First-principles data

At the HSE06+D3(BJ) level, a Te_Br center in triclinic PtCl2Br2 (space group #2) (1 in every 14 substituted) shows a calculated gap between filled and empty levels of 1.420 eV, a net spin moment of the cell of 1 μB and a largest spin moment on one atom of 0.516 μB.